With HSE06 on r2SCAN geometries, we obtain for an O atom (bonded to 4 In; to 4 In and 1 Zn without the defect; 2.63 Å from the defect) at an O vacancy holding two H (charge 0; as two H on metals; the missing O was bonded to 2 In and 1 Ga; nearest metals Ga at 1.9 Å, In at 2.0 Å, In at 2.5 Å, Zn at 3.1 Å and Ga at 3.4 Å) in a-InGaZnO4 model prepared by cooling at 3 K/ps (remark: such values missed their lab check; a learned potential made the glass) a ¹⁷O quadrupolar coupling constant C_Q of 3.16 MHz.